Calculations on monoclinic SbTeBr [C2/m, monoclinic] with r2SCAN+D3(BJ) yield a calculated largest Eg near the Fermi energy of 0.938 eV and a calculated highest occupied to lowest unoccupied eigenvalue gap of 0.938 eV.
Calculations on a neutral Ga_{Ni} center in orthorhombic NiGaAlO4 [Imma, orthorhombic] (periodic cell with 28 atoms) with DFT (LDA) (remark: not the ground state) yield a cell spin magnetic moment of 5.042 μ_B and a largest atomic spin magnetic moment of 1.375 μ_B.